(100)-oriented Pd2TeSe2S surface in P2_1, 18.3 Å thick film by MS-PBEl -> density of states within about 0.2 eV of the Fermi energy 0.328 states/eV per atom
CaRu2As2 in I4/mmm by PBEsol -> volume 17.7 Å³ per atom